Calculated properties

SnRh5Ti2 (space group #55) by r2SCAN meta-GGA -> resistivity × MFP, worst axis 46.5 ×10⁻¹⁶ Ω m²
Y2Mg3Cu (space group P63/mmc) by r2SCAN meta-GGA -> resistivity × MFP, worst axis 20.9 ×10⁻¹⁶ Ω m²